RPBE//rev-vdW-DF2 run on COOH adsorbed on the Ru(0001) surface precovered with 11.8 × 10^14 F atoms/cm², periodic surface cell of 1.02 square nanometres (remark: the same calculation in rev-vdW-DF2 missed its lab check on clean surfaces) finished: formation energy (against H2O(g), CH4(g) and H2(g)) = 2.93 eV, change in adsorption energy from the clean surface (positive if weaker) = 1.06 eV
HISS run on diamond cubic Si (Fd3̄m), C-Na pair (C_Si–Naᵢ), N↑ − N↓ equivalent to 0 μB at q = +1 and 1 μB at q = 0 (remark: one charge is never the lowest (negative U); the pair isn't bound at some charges; such values missed their lab check) finished: relaxation energy (charge +1, from the geometry of charge 0) = 1.15 eV
DFT (PBEsol) run on uncovered (110) face of molybdenum, band of the wag of H bonded to Mo and Si (one mode per cell) at the reacting site after the step SiH3(NiPr2) → SiH3* + NiPr2*, slab model with a cell area of 1.1 nm² (remark: not checked against measurements; the product may have lower forms) finished: infrared intensity (per cell, field normal to the surface) = 0.0 km/mol
binary-encounter-Bethe (BEB) theory on G0W0 levels//ωB97X-D3(BJ) run on gaseous SiF2Cl, name: chlorodifluorosilyl radical (remark: not checked against measurements) finished: electron-impact ionization rate coefficient (Maxwellian electrons, kT = 2 eV) = 9.2e-17 m³/s, electron-impact ionization rate coefficient (Maxwellian electrons, kT = 3 eV) = 9.2e-16 m³/s, electron-impact ionization rate coefficient (Maxwellian electrons, kT = 5 eV) = 7.3e-15 m³/s, electron-impact ionization rate coefficient (Maxwellian electrons, kT = 10 eV) = 4.5e-14 m³/s
HSE06 hybrid DFT run on ferroelectric orthorhombic HfO₂, Sr-Y pair (Sr_Hf–Y_Hf), charge 0, spin 1/2, about C1 symmetry, nucleus: O with 2 Hf at 2.10 to 2.12 Å, 1 O at 2.33 Å and 1 Sr at 2.47 Å, with the most spin (remark: a lower, rearranged state exists; the electron may be partly the host's own) finished: isotropic ¹⁷O hyperfine coupling a = -50.6 MHz, axial ¹⁷O hyperfine coupling b (A∥ = a + 2b) = -109 MHz, quadrupole coupling eQVzz/h of ¹⁷O = -12.1 MHz, field-gradient asymmetry η = 0.21, net spin on the atom (in its Voronoi cell) = 0.705 electrons, net s spin on the atom (in its PAW sphere) = 0.011 electrons
harmonic transition-state theory on optB88-vdW//rev-vdW-DF2 run on reaction Rh(EtCp)(cod)* → Rh(cyclo[CCH2CH2CHCHCH2CH2CH])(EtCp)* + H* on Rh(100), cod: 1,5-cyclooctadiene (remark: the same calculation in rev-vdW-DF2 missed its lab check on barriers; an adsorbate's ring lies on the surface, and has nearly left its metal; the path may rise further; only an estimate, as no saddle converged; further bonds break past the saddle) finished: log10 of the backward rate constant in s⁻¹ (300 °C, per site at unit coverages) = -7.4
RPBE//rev-vdW-DF2 run on Al(C₂H₅)₃/Al-terminated Al₃Ti(110) with an F precoverage of 12.9 nm⁻², periodic surface cell of 1.4 square nanometres (remark: the same calculation in rev-vdW-DF2 missed its lab check on clean surfaces; the surface itself rearranges; the search may have missed a lower arrangement of the layer; may include a further rebuilding of the surface) finished: adsorption energy (negative if bound) = -0.06 eV
HSE06 on r2SCAN+rVV10 geometries run on Hf₀.₅Zr₀.₅O₂:Ba (Pca2₁, 3.12% cation-site substitution, 1.56% of O sites vacant for charge balance), (111)-oriented film at +1% biaxial strain, single Zr₁₆Hf₁₅BaO₆₃ special quasirandom structure, lowest unconstrained polarization-switching path found for 32 formula units (remark: the saddle is unconfirmed) finished: calculated band gap (at the transition state) = 5.69 eV
r2SCAN on HSE06 geometries run on HfO₄Zr (Pc), N-Y pair (N_O–Y_Zr), polar orthorhombic phase, Hf and Zr in alternate (001) planes, charge +1, spin 1/2, on the O site with 2 Hf and 1 Zr at a mean 2.11 Å, about C1 symmetry, nucleus: Zr with 7 O at 1.99 to 2.26 Å, 2.99 Å from the atom with the most spin (remark: the isotropic part is numerically unsure by about 3 MHz; the isotropic part lacks core polarization; in a test radical the isotropic part was over 25% off the all-electron value) finished: isotropic ⁹¹Zr hyperfine coupling a = -5.50 MHz
RPBE//rev-vdW-DF2 run on dissociation of adsorbed AlH(CH₃)₂ into adsorbed Al(CH₃)₂ and H on Al/Rh-terminated RhAl(110) with 5.9 preadsorbed Cl atoms per nm², periodic surface cell of 1.01 square nanometres (remark: the layer rearranges into a higher form than its reference, and a lower one may exist) finished: reverse activation barrier from the separately adsorbed products = 0.18 eV, energy of the transition state relative to the gas-phase reactant = -0.91 eV
PBEsol on r2SCAN geometries run on orthorhombic Hf0.5Zr0.5O2 between TiN(111) electrodes with 5.6 more O per nm², H on O's site (1.9 Å into the orthorhombic Hf0.5Zr0.5O2 from the electrode's outer plane that the polarization points towards; nearest its centre are H at 0.0 Å, Hf at 2.0 Å and Ti at 2.0 Å) in a stack (remark: atoms' shifts narrowly missed their lab check; one small model of the interface; the oxide has a head-to-head domain wall) finished: initial-state Hf 4f binding-energy shift caused by the defect (one atom 2.0 Å from the defect's centre) = -0.54 eV, initial-state Ti 2p binding-energy shift caused by the defect (one atom 2.0 Å from the defect's centre) = -0.17 eV, initial-state Hf 4f binding-energy shift caused by the defect (one atom 2.1 Å from the defect's centre) = -0.51 eV, initial-state O 1s binding-energy shift caused by the defect (one atom 2.4 Å from the defect's centre) = -0.13 eV, initial-state O 1s binding-energy shift caused by the defect (one atom 2.5 Å from the defect's centre) = -0.04 eV, initial-state O 1s binding-energy shift caused by the defect (one atom 2.6 Å from the defect's centre) = -0.02 eV
rev-vdW-DF2 run on reaction Ir(EtCp)(CO)2* → Ir(CO)2* + (EtCp)* on Ir(111) precovered with 5.6 NH per nm², periodic surface cell of 1.61 square nanometres (remark: this method missed its lab check on clean surfaces' barriers; the layer rearranges into a higher form than its reference, and a lower one may exist; an adsorbate's ring lies on the surface, and has nearly left its metal; the layer has a lower arrangement that the search missed; the barrier may be too high, as the path starts above the reactants' lowest state; the search may have missed a lower arrangement of the layer; no saddle, and the path may rise further) finished: energy of the proposed path's top above the adsorbed reactant = 0.76 eV
scalar-relativistic MP2 run on isolated neutral Lu–Re diatomic system, lowest-energy state found, zero impact parameter, as a function of c.m. collision energy (remark: not checked against measurements; lacks spin-orbit coupling, which matters here; less sure, as one determinant describes the pair poorly; far from CCSD(T), as second order isn't enough) finished: distance of closest approach (at 1 eV) = 1.840 Å
HSE06 hybrid DFT run on polar Pca2₁ ZrO₂ with cation-site fractions of 6.25% Sr and 12.5% Nb, σ = 0, Zr₂₆Nb₄Sr₂O₆₄ SQS (one configuration), monodomain, direction 1 = longest axis, direction 3 = +P defined from the fluorite structure (remark: not checked against measurements) finished: elastic constant C44 = 74 GPa, elastic constant C55 = 53 GPa, elastic constant C66 = 92 GPa
r2SCAN on HSE06 geometries run on α-Al2O3 (R-3c), C on O's site next to interstitial Cu, charge 0, spin 1/2, about C1 symmetry, nucleus: C with 4 Al at 1.90 to 1.99 Å and 1 Cu at 1.91 Å, part of the defect, 1.91 Å from the atom with the most spin (remark: in a test radical the isotropic part was over 25% off the all-electron value) finished: isotropic ¹³C hyperfine coupling a = 27.8 MHz, axial ¹³C hyperfine coupling b (A∥ = a + 2b) = 33.9 MHz
one-shot HSE06 on r2SCAN+rVV10 orbitals and geometries run on free-standing (011̄1) film of 6 cation layers cut from hexagonal (P-3m1) La₂O₃, indexed on a 3.9 × 3.9 × 6.1 Å cell, 2×1 supercell, 2 extra O per face bound as peroxide, per 55 Å² cell (remark: not checked against measurements; the k-mesh can miss a band edge) finished: ionisation energy (mean of both faces) = 6.64 eV, electron affinity (mean of both faces) = 1.36 eV, calculated band gap (counting any surface states) = 5.28 eV